We ran MACE-MPA-0 (machine-learned potential) on Rh(111) (6.5 Å film) and found that its surface energy per unit area is 1.90 J/m^2. When Hg2Ca3(100) [P4/mbm, tetragonal] (4.2 Å film) is calculated with DFT (PBE), the density of states within about 0.2 eV of the Fermi energy is 0.861 states/eV per atom. When a neutral H interstitial in TiS2 [P-3m1] (27-atom cell, S-rich) is calculated with PBE+D3(BJ), the defect formation enthalpy ΔH_f is 0.25 eV. We ran DFT-LDA on 1T-HfS2 and found that its m_e* is 0.53 mₑ.